Calculated properties

Crystal  Space group  Case  Functional  Calculated smallest direct gap [eV]
RbAsCl4  C2  -  DSH  5.899
C20H8S2  P21/c  1.5 GPa  DD-r²SCANH  2.875